First-principles data

| formula | symmetry | functional | result |
|---|---|---|---|
| AgScV2Te4 | R3m | r²SCAN | G-modulus 20 GPa; Young's modulus E 55 GPa |
| MgGeSe3 | C2/m, #12 | r²SCAN | G-modulus 22 GPa; Young's modulus E 56 GPa |
| MgTi2ZnAl4 | Pmmm, #47 | r²SCAN | G-modulus 80 GPa |
| Mo16S31 | R3m, #160 | r²SCAN+rVV10 | G-modulus 38 GPa; Young's modulus E 93 GPa |
| Tl2NiGeO6 | P2_1/c, #14 | r²SCAN+U | G-modulus 76 GPa; Young's modulus E 199 GPa |
| Sb2S3 | R-3m, #166 | r²SCAN+rVV10 | G-modulus 22 GPa; Young's modulus E 56 GPa |
| ThCoGe3 | I4mm | r²SCAN | G-modulus 53 GPa; Young's modulus E 137 GPa |
| HfTe | P-3m1, #164 | r²SCAN+D4 | G-modulus 57 GPa; Young's modulus E 144 GPa |
| NaSrVSiO6 | F-43m, #216 | r²SCAN | G-modulus 139 GPa; Young's modulus E 343 GPa |
| Cs2LiCu5Se6 | Pmn2_1, #31 | r²SCAN | G-modulus 16 GPa; Young's modulus E 44 GPa |
| BaPd2Ge2 | I4/mmm, #139 | GGA-PBEsol | G-modulus 23 GPa; Young's modulus E 61 GPa |
| KWO3 | Pm-3m | r²SCAN | G-modulus 137 GPa; Young's modulus E 343 GPa |
| Ca2Al3C4 | C2/m, #12 | r²SCAN | G-modulus 88 GPa; Young's modulus E 209 GPa |
| AgBi5Te2 | R-3m, #166 | r²SCAN+rVV10 | G-modulus 18 GPa; Young's modulus E 46 GPa |
| Y7In2CN4 | P-3m1, #164 | r²SCAN | G-modulus 70 GPa; Young's modulus E 172 GPa |
| CsGaSnTe4 | P4/n, #85 | r²SCAN+rVV10 | G-modulus 5 GPa; Young's modulus E 11 GPa |